{"formula": "AlB2-type plutonium diboride", "case": "+3% uniaxial strain along [0001]", "xc": "LDA (VWN)", "remark": "not the ground state", "calculated electronic band gap [eV]": 0.00}
{"formula": "PbSrSbBr", "sg": "R3m", "xc": "r2SCAN+rVV10", "calculated electronic band gap [eV]": 1.31}
{"formula": "GaAl2Zn3Au3Ti3", "sg": "P-1, No. 2", "case": "P-1 order with 67% unlike pairs", "xc": "r2SCAN+SOC", "calculated electronic band gap [eV]": 0.00}
{"formula": "Sn4S5Te3", "sg": "P3m1, No. 156", "case": "-1% uniaxial strain along [1-100]", "xc": "HSE06+D3(BJ)", "calculated electronic band gap [eV]": 0.00}